DFT results

diffusion of the pair of substitutional Mg and a vacancy on Al sites along the Σ3 (112)[1-10] symmetric tilt grain boundary in CsCl-type IrAl by RPBE (remark: not checked against measurements) -> ΔE_seg (reference: same defect in bulk IrAl, negative = segregation favored) 0.25 eV